## LaRhBiO6 (space group P312, no. 149)
PBEsol+U results
theoretical energy band gap: 0.00 eV

## RbAgMgCl4 (space group I4mm), on the lattice of RbKMgCl4
rSCAN results
theoretical energy band gap: 3.12 eV

## Ta5Fe (space group P4/mmm)
HSE12s results
remark: doubtful: it relaxed to a cell whose proportions differ from the given one's by over 8%
theoretical energy band gap: 0.00 eV

## ordered Ba2Si0.5Ge0.5O4 (space group Pmn21, no. 31), at 8 GPa
PBE0-1/3 results
theoretical energy band gap: 8.15 eV

## In2Ga2AlAs5 (space group Imm2), on the lattice of In2Ga2AlP5
hybrid DFT (HSE06) results
theoretical energy band gap: 1.56 eV

## CsNaSe (space group P-6m2, no. 187)
DD-PBE0 results
theoretical energy band gap: 3.17 eV

## CCl4 (space group I-42m, no. 121)
rVV10 results
theoretical energy band gap: 3.81 eV

## Ba2Mg3CdSb4 (space group C222)
hybrid DFT (HSE06) results
theoretical energy band gap: 0.63 eV

## cadmium thiogallate (CdGa2S4)
HISS results
theoretical energy band gap: 3.88 eV
measured: band gap = 3.44 eV (defect chalcopyrite, 298 K)

## CaLaPd2As2 (space group P-3m1), +2.4% uniaxial strain along [11-20]
OFR2 results
theoretical energy band gap: 0.00 eV

## In2GaN3 (space group P-3m1), at 15 GPa
DD-r2SCANH results
theoretical energy band gap: 2.17 eV

## Mg3Cu2Sn (space group P4/mmm, no. 123)
hybrid DFT (HSE06) results
theoretical energy band gap: 0.00 eV

## BaMgO2 (space group P4/nmm), at 4 GPa
hybrid DFT (HSE06) results
theoretical energy band gap: 4.24 eV

## LiScNiSi (space group F-43m), +2.4% biaxial strain in the (001) plane
BLYP results
theoretical energy band gap: 0.57 eV

## ordered Rb0.5Li0.5Br (space group Immm, no. 71), at 4.5 GPa
TASK results
theoretical energy band gap: 7.35 eV

## Ti2RhPtPb2 (space group P-6m2), on the lattice of Ti2RhPtAl2
DFT (PBEsol) results
theoretical energy band gap: 0.00 eV

## CsC2N2Br (space group R-3m, no. 166)
TASK results
theoretical energy band gap: 6.49 eV

## Sr2ScO3Cl (space group P4/nmm, no. 129), -1.5% uniaxial strain along [110]
MS1 results
theoretical energy band gap: 4.60 eV

## AgIn2AsS2 (space group I-4m2, no. 119), at 1 GPa
evGW@r2SCAN results
theoretical energy band gap: 0.73 eV

## YInSTe (space group R3m, no. 160)
M06 results
theoretical energy band gap: 2.19 eV

## Sc2YAlN4 (space group P3m1)
DFT (LDA) results
theoretical energy band gap: 1.87 eV

## Ca2Pd3Zn (space group R-3m, no. 166)
DFT (r2SCAN) results
theoretical energy band gap: 0.00 eV

## Ge4C (space group R3m, no. 160)
HSE12 results
remark: doubtful
theoretical energy band gap: 0.21 eV

## PbSnSeTe (space group Amm2), +2% biaxial strain in the (010) plane
hybrid DFT (HSE06) results
theoretical energy band gap: 0.20 eV